With DFT-r2SCAN, we obtain for La2MnN3 (Immm) a formation enthalpy of -1.3 eV atom⁻¹. Calculations on RbPrS$_2$ (R$\bar{3}$m) with r2SCAN+rVV10 yield a formation enthalpy of -2.1 eV atom⁻¹. With r2SCAN+U+rVV10, we obtain for NiMn2O8 (P-3) a formation enthalpy of -0.9 eV atom⁻¹. Calculations on Li3NbO4 (P2/c) with DFT-r2SCAN yield a formation enthalpy of -2.6 eV atom⁻¹. With DFT-r2SCAN, we obtain for zircon-type PrVO$_4$ a formation enthalpy of -3.2 eV atom⁻¹. Calculations on PbS$_2$ (Pa$\bar{3}$) with r2SCAN+rVV10 yield a formation enthalpy of -0.4 eV atom⁻¹. Calculations on CeCrOS$_2$ (C2/m) with DFT-r2SCAN yield a formation enthalpy of -2.3 eV atom⁻¹. Calculations on BaAg$_2$TiS$_4$ (I222) with DFT-r2SCAN yield a formation enthalpy of -1.3 eV atom⁻¹. Calculations on AgNiGaF6 (P-31c) with r2SCAN+U yield a formation enthalpy of -2.3 eV atom⁻¹. Calculations on Zn2SiO4 (Pbca) with DFT-r2SCAN yield a formation enthalpy of -2.2 eV atom⁻¹. In experiments on Zn2SiO4 (phenakite type, R-3), the formation enthalpy is -1636.8 kJ/mol. Calculations on Ti$_2$PbC (P6$_3$/mmc) with DFT-r2SCAN yield a formation enthalpy of -0.7 eV atom⁻¹. Calculations on KMn(CO3)F (P-6c2) with r2SCAN+U yield a formation enthalpy of -2.2 eV atom⁻¹.